Computed values

SiH2Cl2 adsorbed on fluorinated hexagonal La2O3(0001), with 15.0 F per nm², coverage 0.83 per nm², intact; r²SCAN+rVV10 (remark: one of several forms of this termination; the surface is metastable, as it has a lower form); shortest bond from adsorbate Cl to surface La 3.36 Å; largest change in Si-Cl bond length on adsorption 0.017 Å; largest change in Si-H bond length on adsorption -0.007 Å